HSE06+D3(BJ) predicts that a two-dimensional crystal of Ti2Zr3S10 [C2/m, #12] (1-layer slab) has a calculated VBM–CBM gap of 1.5 eV.

HSE06 gives a thin (001)-oriented layer of Y2MgSe3 (thickness ≈ 9 Å, indices referred to the ordered cell, Lu substituted for the outermost Y) a calculated VBM–CBM gap of 0.0 eV.

r²SCAN+SOC predicts that TiWSi2C4 [P3m1, #156] has a calculated VBM–CBM gap of 0.0 eV.

HISS+SOC predicts that the (100) surface of Na2UO4 [Pbam] (5.7 Å film) has a calculated VBM–CBM gap of 4.7 eV.

optB88-vdW gives the (010) surface of Y3Pt2PdIn2Sn [Amm2] (13.3 Å film) a calculated VBM–CBM gap of 0.0 eV.

In experiments on MnSi (P213), the band gap is 0 eV (a metal, no gap). HSE06 gives B20 MnSi a calculated VBM–CBM gap of 0.0 eV.

HSE06@PBE predicts that the (110) face of antifluorite Li2S [Fm-3m, #225] (4.0-Å-thick slab) has a calculated VBM–CBM gap of 4.3 eV.

HSE06 gives the (100) surface of PtAuCuIn [I-4m2] (9.9 Å film) a calculated VBM–CBM gap of 0.0 eV.

r2SCAN gives NaSr4B3N6 [Im-3m] a calculated VBM–CBM gap of 2.5 eV.

HSE06 predicts that K2CsAsO4 [I-42m, #121] has a calculated VBM–CBM gap of 5.2 eV.

HSE06 predicts that the (100) surface of CaPt2GeSi [P4/nmm] (6.4 Å film) has a calculated VBM–CBM gap of 0.0 eV.

HSE06 gives the (10-10) face of RhLiSe2 [P-3m1, #164] (16.3-Å-thick slab) a calculated VBM–CBM gap of 0.8 eV.

PBEsol gives AgTeI [C2/m] a calculated VBM–CBM gap of 0.6 eV.

HISS gives a (110) film of CdSiSb2 (about 9 Å thick (on the ordered crystal's own axes), with As for the outermost Sb) a calculated VBM–CBM gap of 1.1 eV.

LDA predicts that the (110) face of InZnPd2 [Fm-3m, #225] (11.1-Å-thick slab) has a calculated VBM–CBM gap of 0.0 eV.

r²SCAN+D3(BJ) predicts that the (100) surface of Sn5As4P [I4/mmm] (8.0 Å film) has a calculated VBM–CBM gap of 0.0 eV.